| crystal | symmetry | method | frequency of the lowest Γ-point optical mode (negative values denote imaginary frequencies) [cm-1] | isotropic average of the lattice thermal conductivity tensor at 300 K [W/mK] | lattice thermal conductivity perpendicular to the c axis at 300 K [W/mK] | isotopically pure lattice thermal conductivity κ_pure at 300 K, averaged over x, y and z [W/mK] |
|---|---|---|---|---|---|---|
| Al2 In3 Sb5 | #160 | DFT (r2SCAN) | 28.10 | 13.04 | 15.58 | 13.20 |